Computed values

gaseous Al2(C7H17N2O)2(Me)4 in the saturated vapor over solid Al2(C7H17N2O)2(Me)4 (C7H17N2O has SMILES CN(C)CC([O-])CN(C)C) (molecular crystal, space group P-1, 1 formula unit per primitive cell, hypothetical packing copied from the In analogue, an ordered model of a disordered crystal) was studied in r²SCAN+rVV10//rev-vdW-DF2 (remark: the same calculation in rev-vdW-DF2 missed its lab check on differences between like compounds; melting and decomposition are ignored), where its amount fraction at the temperature at which the equilibrium vapour pressure is 1 Torr equals 0.95.

A self-supporting film (orientation (10-10), thickness 1.17 nm) of trigonal Al3Pd2 [No. 164] (10 atomic layers, both faces Al-terminated, 300 K, current along [0001]) was studied in RPBE on rescaled r²SCAN geometries (remark: not checked against measurements), where its Sharvin conductance per unit width equals 5.37 G₀/nm, its area-specific ballistic conductance G_bal/A equals 0.351 ×10¹⁵ S/m², its per-area ballistic conductance ratio (G/A)/(G/A)_bulk equals 0.770 and its conductivity normalised by its bulk value at the same constant τ equals 0.612.

Within LAK on r²SCAN geometries, a Ga atom (bonded to 4 O; 3.46 Å from the defect) at interstitial H (charge -1; as H on metal; nearest metals Ga at 1.5 Å, In at 2.3 Å, Ga at 2.3 Å, Ga at 3.5 Å and Ga at 3.5 Å) in amorphous InGaO_x (In/Ga = 1/5) (remark: such values missed their lab check; a learned potential made the glass; usually not the lowest form at this charge; includes a lasting rearrangement of the glass) is found to have a C_Q(⁷¹Ga) of 17.9 MHz.

a free-standing (001) film of 6 cation layers cut from polar orthorhombic (Pca21) ZrO2 (polar axis c, with 1 HCl taken up on each face per 27 Å² cell, faces named by its polarization as cut) was studied in one-shot HSE06 on r²SCAN+rVV10 orbitals and geometries (remark: not checked against measurements; the film left that phase as it relaxed, and what it became depends on the search; rough, as the bare film leaves this phase), where its mean HCl uptake energy per molecule, relative to the adsorbate-free film (negative if downhill) equals -1.770 eV.

Within HSE06 hybrid DFT, a complex of an aluminum-for-silicon substitution and a boron-for-silicon substitution in orthorhombic disilicon dinitride oxide [No. 36] (charge +1, spin 3/2, about C1 symmetry, nucleus: Al with 1 O at 1.67 Å and 3 N at 1.79 to 1.90 Å, part of the defect, 1.89 Å from the atom with the most spin) (remark: the isotropic part lacks core polarization) is found to have an aluminum-27 A-tensor principal value closest to zero of -16.6 MHz, a ²⁷Al principal hyperfine constant Aii (middle in magnitude) of -17.2 MHz and a largest-magnitude principal component of A(²⁷Al) of -17.7 MHz.

Within RPBE on rescaled rev-vdW-DF2 geometries, an atomic N overlayer on the mixed Si–Ti-terminated (210) facet of TiSi (axes b < c < a, 10.3 N atoms/nm²) (remark: the same calculation in rev-vdW-DF2 missed its lab check on pure metals; the layer reconstructs the surface, and other reconstructions may be lower; metastable, as a structure with one of the layer's atoms under the surface lies lower) is found to have an E_ads per N atom vs. gas-phase NH3 − (3/2) H2, negative when exothermic of 0.20 eV.

Within r²SCAN+rVV10, the band of the Hf-O stretch of O bonded to Hf and O (mixed with the bend of OH bonded to Hf and Si; 2 modes per cell) at the reacting site after the step O-HfCl3* + H2O2 → O-HfCl2(OOH)* + HCl (earlier: HfCl4 binds at O-H and loses Cl as HCl) on Q³ α-cristobalite SiO2(101) surface (4.9 SiOH nm⁻²) (1.6 nm² cell) (remark: such values missed their lab check in r2SCAN+rVV10; the product may have lower forms; less sure, as it couples to atoms that were held) is found to have a position of the band's lowest-lying mode in the harmonic approximation of 513 cm-1 and a highest harmonic normal-mode frequency within the band of 531 cm-1.

Within r²SCAN with semicore states, an O atom (bonded to 3 Ga at 1.88 to 1.91 Å) in amorphous GaZnO_x (Ga/Zn = 5/1) (defect-free, quenched sample 5) (remark: such values missed their lab check; a learned potential made the glass) is found to have a NQCC C_Q for ¹⁷O of 6.09 MHz.

Within DFT-LDA, cubic rocksalt (B1) Zn0.67Mg0.33O with 8.33% calcium substitution on the cation sublattice (stress-free, one quasi-random Zn28Mg16Ca4O48 cell) (remark: the same calculation in r2SCAN+rVV10 missed its lab check) is found to have an energy relative to the wurtzite phase of 7.0 meV per formula unit.

Within r²SCAN ΔSCF on r²SCAN+rVV10 geometries, a Cl atom (in Cl4Hf; bonded to Hf; accepting an H bond from N; one of 3 alike) of reacted HfCl4 (turned into Cl4FHf (with F from the slab, on F and Ga)) on GaN(10-10), with one F on each top Ga and one H on each top N (coverage 1.01 per nm²) (remark: not checked against measurements; other products may be lower) is found to have a Cl 2p3/2 BE shift (reference: Cl attached to Hf in HfCl4 vapor) of -1.87 eV, a Cl 2p3/2 CLS in the initial-state approximation, relative to Cl bonded to Hf in isolated HfCl4 molecules of -0.77 eV and a Cl 2p3/2 core-level shift minus its initial-state part, relative to Cl bonded to Hf in gas-phase HfCl4 of -1.10 eV.

Within r²SCAN with a full core hole, an O atom (neighbours Zn at 2.03 Å (which has 4 O), In at 2.12 Å (6 O), In at 2.12 Å (5 O), In at 2.54 Å (5 O)) in amorphous InZnO_x (In/Zn = 1/1) (defect-free, quenched sample 5, 1 eV broadening, energy scale calibrated to ZnO's measured peak) (remark: such values missed their lab check; a learned potential made the glass) is found to have an oxygen K-edge photoabsorption onset (defined by σ reaching 0.25 Mb) of 531.37 eV, a center of gravity of the O K-edge absorption from 528 to 548 eV of 538.46 eV, a position of the 1st of 3 absorption peaks at the O K edge of 533.5 eV, an O K-edge XAS peak position (peak 2 of 3) of 537.8 eV and an O K-edge absorption peak energy (3rd of 3 peaks) of 542.3 eV.

Osmium diffusion via vacancies in cubic platinum dialuminide [No. 225] (on Al's site, paired with a vacancy of Al) was studied in r2SCAN meta-GGA, where its QTAIM charge of Os in the ground-state configuration equals -2.18 e, its m_Os, lowest-energy state equals 0 Bohr magnetons, its relaxation volume in the lowest-energy state equals -9.1 Å^3, its shortest Os-Al distance in the lowest-energy state equals 2.56 angstrom and its shortest Os-Pt distance in the lowest-energy state equals 2.93 angstrom.